Simulation summary

PBEsol on r2SCAN+rVV10 geometries predicts that a short-circuited Mo(110)/Hf0.5Zr0.5O2(001)/Mo(110) capacitor with a polar Pca2_1 film (bcc Mo strained to fit an ordered-alloy film of 8 cation layers, sharp interfaces, single domain, P defined relative to cubic fluorite, top-electrode interface with 100% La substitution in the outermost cation layer and 1/2 O removed per substituent, poled away from the top electrode) (remark: not checked against measurements) has an out-of-plane electric field in the film (negative if it opposes the polarization) of -4.4 MV/cm.

RPBE on r2SCAN+rVV10 geometries gives a wurtzite AlN(0001) film sandwiched between two Pt(111) electrodes under short-circuit boundary conditions (monodomain ferroelectric 6 cation layers thick, fcc Pt constrained to its in-plane lattice, abrupt interfaces) (remark: not checked against measurements; the film is so thin that its interfaces distort its middle; an electrode reconstructed) an out-of-plane electric field in the film (negative if it opposes the polarization) of 0.1 MV/cm.

RPBE on r2SCAN+rVV10 geometries gives a short-circuited metal-insulator-metal stack of Mo(110), tetragonal P42/nmc ZrO2(100) and Mo(110) (8 cation planes thick, clamped to the polar phase's lattice, pseudocubic indices, fourfold axis in the plane along the polar phase's long axis, bcc Mo strained to fit the film, abrupt single-domain model) (remark: not checked against measurements) an out-of-plane electric field in the film (magnitude) of 0.0 MV/cm.

LDA on r2SCAN+rVV10 geometries gives a shorted capacitor of polar (Pca21) HfO2 (001) between CoAl(110) electrodes (8 cation planes thick, CsCl-type CoAl strained to fit the film, abrupt single-domain model, polarization counted from cubic fluorite) (remark: not checked against measurements; the electrode is strained by up to 7.3%) an out-of-plane electric field in the film (negative if it opposes the polarization) of 4.8 MV/cm.

LDA on r2SCAN+rVV10 geometries gives a shorted capacitor of polar (Pca21) Hf0.5Zr0.5O2 (001) on Ti-ended TiN(111) and under W(110) (8 cation planes thick, ordered alloy, rock-salt TiN and bcc W strained to fit the film, abrupt single-domain model, polarization counted from cubic fluorite, polarized away from the top interface) (remark: not checked against measurements; the film became distorted at an interface) an out-of-plane electric field in the film (negative if it opposes the polarization) of -3.9 MV/cm.

r2SCAN+rVV10 gives tetragonal (P4mm) BaTiO3(001) sandwiched between short-circuited Ir(001) electrodes (17 cation planes thick, ending in TiO2, fcc Ir strained to fit the film, abrupt single-domain model) (remark: not checked against measurements; carriers spilled into the film in r2SCAN+rVV10, so barriers and fields reflect a pinned band edge, not the interface) an out-of-plane electric field in the film (negative if it opposes the polarization) of -2.2 MV/cm.